Calculated properties

compound & symmetry & case & theory & remark & log10 of the vacancies per host atom needed to trap half of the H (100 °C) & log10 of the vacancies per host atom needed to trap half of the H (400 °C) & log10 of the vacancies per host atom needed to trap half of the H (800 °C) \\
\hline
MoSi2 & I4/mmm & H trapped at a vacancy of Si & r2SCAN+rVV10 on rescaled r2SCAN geometries & not checked against measurements & -23.4 & -13.2 & -8.6 \\